Simulation summary

DD-r²SCAN gives interstitial C in monoclinic ZrO2 [P21/c] (net spin 1 μB at charge -1 and 0 μB at charge -2, in a metastable form at charge -2) (remark: one charge is never the lowest (negative U); such values missed their lab check) a reorganisation energy λ for q = -1, starting at the q = -2 equilibrium geometry of 1.21 eV, a Huang–Rhys factor S for relaxation in charge state -1 from the geometry of charge state -2 of 27, an effective phonon energy ħΩ in charge state -1, along the -1/-2 configuration coordinate of 40 meV, a reorganisation energy λ for q = -2, starting at the q = -1 equilibrium geometry of 1.22 eV, a Huang–Rhys factor S for relaxation in charge state -2 from the geometry of charge state -1 of 25 and an effective phonon energy ħΩ in charge state -2, along the -1/-2 configuration coordinate of 43 meV.
DD-r²SCAN predicts that a defect pair of a substitutional As impurity and interstitial Si in Si (overall spin moment 1 μB when the defect charge is +2, 0 μB when it is +1, metastable arrangement when it is +1) (remark: one charge is never the lowest (negative U); it has rearranged away from the named sites; the pair isn't bound at some charges; such values missed their lab check) has a reorganisation energy λ for q = +2, starting at the q = +1 equilibrium geometry of 0.28 eV, a Huang–Rhys factor S for relaxation in charge state +2 from the geometry of charge state +1 of 14, an effective phonon energy ħΩ in charge state +2, along the +2/+1 configuration coordinate of 20 meV, a reorganisation energy λ for q = +1, starting at the q = +2 equilibrium geometry of 0.20 eV, a Huang–Rhys factor S for relaxation in charge state +1 from the geometry of charge state +2 of 13 and an effective phonon energy ħΩ in charge state +1, along the +2/+1 configuration coordinate of 15 meV.
HISS predicts that a defect pair of Hf-site W and a Hf monovacancy in baddeleyite-type HfO$_{2}$ (spin state with total moment 0 μB for defect charge 0 and 1 μB for defect charge -1) (remark: one charge is never the lowest (negative U); such values missed their lab check) has a reorganisation energy λ for q = -1, starting at the q = 0 equilibrium geometry of 3.18 eV.
hybrid DFT (HSE06) gives P on Si's site next to a vacancy of C in 4H-SiC [P63mc] (on the hexagonal site of Si and the quasi-cubic site of C, net spin 1 μB at charge 0 and 0 μB at charge -1) (remark: such values missed their lab check) a reorganisation energy λ for q = 0, starting at the q = -1 equilibrium geometry of 0.53 eV, a Huang–Rhys factor S for relaxation in charge state 0 from the geometry of charge state -1 of 17, an effective phonon energy ħΩ in charge state 0, along the 0/-1 configuration coordinate of 27 meV, a reorganisation energy λ for q = -1, starting at the q = 0 equilibrium geometry of 0.56 eV, a Huang–Rhys factor S for relaxation in charge state -1 from the geometry of charge state 0 of 13 and an effective phonon energy ħΩ in charge state -1, along the 0/-1 configuration coordinate of 38 meV.
DD-r²SCAN predicts that a defect pair of O-site C and a K interstitial in alpha-quartz SiO$_{2}$ (spin state with total moment 0 μB for defect charge +3 and 1 μB for defect charge +2) (remark: it has rearranged away from the named sites; the same atoms are lower as another defect; the pair isn't bound at some charges; an unsure charge correction; such values missed their lab check) has a reorganisation energy λ for q = +3, starting at the q = +2 equilibrium geometry of 2.22 eV and a reorganisation energy λ for q = +2, starting at the q = +3 equilibrium geometry of 2.44 eV.
HISS gives a defect pair of antisite Si on the N sublattice and a H interstitial in beta-Si$_{3}$N$_{4}$ (nitrogen site having 3 silicon neighbours, mean distance 1.74 Å, excess of spin-up over spin-down worth 1 μB at charge +1 and 0 μB at charge 0) (remark: one charge is never the lowest (negative U); such values missed their lab check) a reorganisation energy λ for q = +1, starting at the q = 0 equilibrium geometry of 1.29 eV, a Huang–Rhys factor S for relaxation in charge state +1 from the geometry of charge state 0 of 25, an effective phonon energy ħΩ in charge state +1, along the +1/0 configuration coordinate of 45 meV, a reorganisation energy λ for q = 0, starting at the q = +1 equilibrium geometry of 1.59 eV, a Huang–Rhys factor S for relaxation in charge state 0 from the geometry of charge state +1 of 31 and an effective phonon energy ħΩ in charge state 0, along the +1/0 configuration coordinate of 48 meV.
hybrid DFT (HSE06) predicts that F on N's site next to Ge on Ga's site in wurtzite GaN [P63mc] (net spin 1 μB at charge +2 and 0 μB at charge +1) (remark: one charge is never the lowest (negative U); the pair isn't bound at some charges; such values missed their lab check) has a reorganisation energy λ for q = +2, starting at the q = +1 equilibrium geometry of 0.99 eV, a Huang–Rhys factor S for relaxation in charge state +2 from the geometry of charge state +1 of 29, an effective phonon energy ħΩ in charge state +2, along the +2/+1 configuration coordinate of 31 meV, a reorganisation energy λ for q = +1, starting at the q = +2 equilibrium geometry of 1.01 eV, a Huang–Rhys factor S for relaxation in charge state +1 from the geometry of charge state +2 of 29 and an effective phonon energy ħΩ in charge state +1, along the +2/+1 configuration coordinate of 32 meV.
hybrid DFT (HSE06) predicts that Sn-site Re in rutile SnO$_{2}$ (spin state with total moment 2 μB for defect charge +1 and 3 μB for defect charge 0) (remark: such values missed their lab check) has a reorganisation energy λ for q = +1, starting at the q = 0 equilibrium geometry of 0.88 eV, a Huang–Rhys factor S for relaxation in charge state +1 from the geometry of charge state 0 of 14, an effective phonon energy ħΩ in charge state +1, along the +1/0 configuration coordinate of 56 meV, a reorganisation energy λ for q = 0, starting at the q = +1 equilibrium geometry of 0.92 eV, a Huang–Rhys factor S for relaxation in charge state 0 from the geometry of charge state +1 of 15 and an effective phonon energy ħΩ in charge state 0, along the +1/0 configuration coordinate of 55 meV.
hybrid DFT (HSE06) gives interstitial Al in alpha-Al2O3 [R-3c] (net spin 0 μB at charge +1 and 1 μB at charge 0, in a metastable form at charge +1) (remark: a lower electronic state was found; from an extrapolated curve; such values missed their lab check) a reorganisation energy λ for q = 0, starting at the q = +1 equilibrium geometry of 2.49 eV and a Huang–Rhys factor S for relaxation in charge state 0 from the geometry of charge state +1 of 43.
DD-r²SCAN gives Cr on Ti's site in tetragonal SrTiO3 [I4/mcm] (net spin 0 μB at charge +2 and 1 μB at charge +1) (remark: the same atoms are lower as another defect; a lower electronic state was found; depends on the cell's size; may include a distortion of the host itself; such values missed their lab check) a reorganisation energy λ for q = +2, starting at the q = +1 equilibrium geometry of 0.95 eV, a Huang–Rhys factor S for relaxation in charge state +2 from the geometry of charge state +1 of 20, an effective phonon energy ħΩ in charge state +2, along the +2/+1 configuration coordinate of 39 meV, a reorganisation energy λ for q = +1, starting at the q = +2 equilibrium geometry of 0.99 eV, a Huang–Rhys factor S for relaxation in charge state +1 from the geometry of charge state +2 of 22 and an effective phonon energy ħΩ in charge state +1, along the +2/+1 configuration coordinate of 36 meV.
DFT (r2SCAN) predicts that a defect pair of O-site N and a Zn monovacancy in ZnO (overall spin moment 2 μB when the defect charge is +1, 1 μB when it is 0, metastable arrangement when it is +1) (remark: one charge is never the lowest (negative U); from an extrapolated curve; such values missed their lab check) has a reorganisation energy λ for q = 0, starting at the q = +1 equilibrium geometry of 1.24 eV and a Huang–Rhys factor S for relaxation in charge state 0 from the geometry of charge state +1 of 37.
DFT (r2SCAN) predicts that Si on Hf's site in HfSiO4 [I41/amd] (net spin 0 μB at charge 0 and 1 μB at charge -1) (remark: such values missed their lab check) has a reorganisation energy λ for q = 0, starting at the q = -1 equilibrium geometry of 2.11 eV, a Huang–Rhys factor S for relaxation in charge state 0 from the geometry of charge state -1 of 55, an effective phonon energy ħΩ in charge state 0, along the 0/-1 configuration coordinate of 35 meV, an effective phonon energy ħΩ in charge state -1, along the 0/-1 configuration coordinate of 23 meV and a PL FWHM (0 K, hole capture, initial charge -1) of 0.49 eV.
DD-r²SCAN gives Sn on La's site in hexagonal La2O3 [P-3m1] (net spin 0 μB at charge +1 and 1 μB at charge 0, in a metastable form at charge +1) (remark: one charge is never the lowest (negative U); such values missed their lab check) a reorganisation energy λ for q = +1, starting at the q = 0 equilibrium geometry of 1.34 eV, a Huang–Rhys factor S for relaxation in charge state +1 from the geometry of charge state 0 of 45, an effective phonon energy ħΩ in charge state +1, along the +1/0 configuration coordinate of 25 meV, a reorganisation energy λ for q = 0, starting at the q = +1 equilibrium geometry of 1.52 eV, a Huang–Rhys factor S for relaxation in charge state 0 from the geometry of charge state +1 of 48 and an effective phonon energy ħΩ in charge state 0, along the +1/0 configuration coordinate of 28 meV.
hybrid DFT (HSE06) gives W-site K in 2H-WS$_{2}$ (remark: not converged with the cell's size; a lower state may be missing; unreliable, as a larger cell changes the relaxation energy greatly) a d$_{FC}$ (electron capture, initial charge state -1) of 0.13 eV and an average phonon energy for electron capture in charge state -1 of 22 meV.
hybrid DFT (HSE06) predicts that a defect pair of a substitutional Si impurity and a vacancy in cubic diamond (C) (spin state with total moment 1 μB for defect charge +1 and 2 μB for defect charge 0) (remark: such values missed their lab check) has a reorganisation energy λ for q = +1, starting at the q = 0 equilibrium geometry of 0.07 eV, a Huang–Rhys factor S for relaxation in charge state +1 from the geometry of charge state 0 of 1.4, an effective phonon energy ħΩ in charge state +1, along the +1/0 configuration coordinate of 51 meV, a reorganisation energy λ for q = 0, starting at the q = +1 equilibrium geometry of 0.08 eV, a Huang–Rhys factor S for relaxation in charge state 0 from the geometry of charge state +1 of 1.4 and an effective phonon energy ħΩ in charge state 0, along the +1/0 configuration coordinate of 59 meV.
DD-r²SCAN predicts that N on O's site next to a vacancy of O in bixbyite In2O3 [Ia-3] (net spin 1 μB at charge +2 and 0 μB at charge +1, in a metastable form at charge +2) (remark: one charge is never the lowest (negative U); such values missed their lab check) has a reorganisation energy λ for q = +2, starting at the q = +1 equilibrium geometry of 0.96 eV, a Huang–Rhys factor S for relaxation in charge state +2 from the geometry of charge state +1 of 37, an effective phonon energy ħΩ in charge state +2, along the +2/+1 configuration coordinate of 22 meV, a reorganisation energy λ for q = +1, starting at the q = +2 equilibrium geometry of 1.23 eV, a Huang–Rhys factor S for relaxation in charge state +1 from the geometry of charge state +2 of 35 and an effective phonon energy ħΩ in charge state +1, along the +2/+1 configuration coordinate of 31 meV.
HISS predicts that O-site N in ZrHfO$_{4}$ [Pc, no. 7] (O site, 2 Hf + 1 Zr neighbours at a mean 2.11 Å, net moment 0 μB at charge +1 and 1 μB at charge 0) (remark: a lower electronic state was found; one charge is never the lowest (negative U); such values missed their lab check) has a reorganisation energy λ for q = +1, starting at the q = 0 equilibrium geometry of 2.46 eV.
DD-r²SCAN gives Nb on Ge's site in rutile GeO2 [P42/mnm] (net spin 0 μB at charge +1 and 1 μB at charge 0) (remark: such values missed their lab check) a reorganisation energy λ for q = +1, starting at the q = 0 equilibrium geometry of 0.87 eV, a Huang–Rhys factor S for relaxation in charge state +1 from the geometry of charge state 0 of 12, an effective phonon energy ħΩ in charge state +1, along the +1/0 configuration coordinate of 65 meV, a reorganisation energy λ for q = 0, starting at the q = +1 equilibrium geometry of 0.86 eV, a Huang–Rhys factor S for relaxation in charge state 0 from the geometry of charge state +1 of 12 and an effective phonon energy ħΩ in charge state 0, along the +1/0 configuration coordinate of 64 meV.
DFT (r2SCAN) predicts that a defect pair of Si-site P and a Si monovacancy in zinc-blende SiGe (ordered compound, not a random alloy, M$_{tot}$(q = -2) = 1 μB, M$_{tot}$(q = -3) = 0 μB) (remark: the same atoms are lower as another defect; one charge would lose its carrier to a band; such values missed their lab check) has a reorganisation energy λ for q = -2, starting at the q = -3 equilibrium geometry of 0.08 eV, a Huang–Rhys factor S for relaxation in charge state -2 from the geometry of charge state -3 of 6.7, an effective phonon energy ħΩ in charge state -2, along the -2/-3 configuration coordinate of 12 meV, a reorganisation energy λ for q = -3, starting at the q = -2 equilibrium geometry of 0.10 eV, a Huang–Rhys factor S for relaxation in charge state -3 from the geometry of charge state -2 of 7.9 and an effective phonon energy ħΩ in charge state -3, along the -2/-3 configuration coordinate of 13 meV.
DD-RSH-CAM gives La on W's site in 2H-WSe2 [P63/mmc] (remark: the carriers may be the host's own; not converged with the cell's size; unreliable, as a larger cell changes the relaxation energy greatly; this method missed its lab check on levels) a d$_{FC}$ (electron capture, initial charge state 0) of 0.10 eV.
DD-r²SCAN predicts that Si on Y's site in cubic Y2O3 [Ia-3] (on the Y site with 6 O neighbours at a mean 2.28 Å, net spin 0 μB at charge -1 and 1 μB at charge -2, in a metastable form at charge -2) (remark: it has rearranged away from the named sites; such values missed their lab check) has a reorganisation energy λ for q = -1, starting at the q = -2 equilibrium geometry of 1.34 eV, a Huang–Rhys factor S for relaxation in charge state -1 from the geometry of charge state -2 of 36, an effective phonon energy ħΩ in charge state -1, along the -1/-2 configuration coordinate of 33 meV and an effective phonon energy ħΩ in charge state -2, along the -1/-2 configuration coordinate of 32 meV.
DD-r²SCAN gives O on N's site next to interstitial H in wurtzite AlN [P63mc] (net spin 0 μB at charge +2 and 1 μB at charge +1, in a metastable form at charge +2) (remark: one charge is never the lowest (negative U); the pair isn't bound at some charges; such values missed their lab check) a reorganisation energy λ for q = +2, starting at the q = +1 equilibrium geometry of 3.84 eV.
DD-r²SCAN gives a B monovacancy in BN [F$\bar{4}$3m, no. 216] (spin state with total moment 2 μB for defect charge -1 and 1 μB for defect charge -2) (remark: such values missed their lab check) a reorganisation energy λ for q = -1, starting at the q = -2 equilibrium geometry of 0.53 eV, a Huang–Rhys factor S for relaxation in charge state -1 from the geometry of charge state -2 of 5.0, an effective phonon energy ħΩ in charge state -1, along the -1/-2 configuration coordinate of 94 meV, a reorganisation energy λ for q = -2, starting at the q = -1 equilibrium geometry of 0.56 eV, a Huang–Rhys factor S for relaxation in charge state -2 from the geometry of charge state -1 of 4.7 and an effective phonon energy ħΩ in charge state -2, along the -1/-2 configuration coordinate of 109 meV.
DFT (r2SCAN) predicts that Sn on In's site next to W on In's site in InGaZnO4 [P2/m] (with its cations ordered, on the In site with 6 O neighbours at a mean 2.19 Å and the In site with 6 O neighbours at a mean 2.19 Å, net spin 1 μB at charge +3 and 2 μB at charge +2, in a metastable form at charge +2) (remark: the pair isn't bound at some charges; from an extrapolated curve; such values missed their lab check) has a reorganisation energy λ for q = +2, starting at the q = +3 equilibrium geometry of 0.78 eV and a Huang–Rhys factor S for relaxation in charge state +2 from the geometry of charge state +3 of 17.
HISS predicts that Ga-site Li in GaP (spin state with total moment 1 μB for defect charge -1 and 0 μB for defect charge -2) (remark: from an extrapolated curve; such values missed their lab check) has a reorganisation energy λ for q = -1, starting at the q = -2 equilibrium geometry of 0.27 eV and a Huang–Rhys factor S for relaxation in charge state -1 from the geometry of charge state -2 of 13.